Calculated properties

When MgVO$_3$ (Cmcm) is calculated with hybrid DFT (HSE06), the largest spin moment on one atom is 0.784 μB.

When a BaMnP$_2$Se$_8$(10$\bar{1}$0) slab (P$\bar{3}$) (10.5 Å thick film) is calculated with EV93, the largest spin moment on one atom is 3.198 μB.